Calculated properties

compound & space group & case & functional & result & experiment \\
\hline
beta-NiMn & - & - & DFT-PBEsol & magnetic moment per atom 2.2 μB/atom & - \\
YSc2N3 & I4/mmm & - & DFT (r2SCAN) & formation energy per atom -2.1 eV per atom & - \\
LiBiO3 & P21/c & - & hybrid DFT (HSE06) & theoretical smallest valence-to-conduction band gap at the same k-point 1.937 eV & LiBiO3 (Pccn): optical gap = 1.7 eV (diffuse reflectance) \\
Mg2CdZnO4 & P3m1 & +3.6% biaxial strain in the (11-20) plane & DFT-PBE & lattice constant a 3.433 angstrom; unit-cell parameter c 11.29 angstrom; calculated density 4.339 g/cm3; avg. NN distance rNN 2.046 angstrom; shortest Cd–X distance (X in the first shell) 2.192 angstrom; d_max from Cd to its first coordination shell 2.296 angstrom & - \\
RbFe2Se3 & Cmcm & on the lattice of CsFe2Se3 & AM05 & magnetic moment per atom 1.0 μB/atom & - \\
CoPt2PdSi4 & Pm & -2% biaxial strain in the (100) plane & DFT-PBE & DOS near EF (about ±0.2 eV) 0.282 states/eV per atom; strain energy 10.53 meV per atom; average in-plane stress (tensile positive) -6.024 GPa & - \\
NbP & I41md, No. 109 & (110) plane strained biaxially by -1.5% & PET-MAD-S 1.6 (machine-learned potential) & strain energy 8.983 meV per atom; average in-plane stress (tensile positive) -6.087 GPa & - \\
hexagonal close-packed Li & - & - & optB88-vdW & DOS near EF (about ±0.2 eV) 0.487 states/eV per atom; mean Fermi speed 7.655 10⁵ m/s & - \\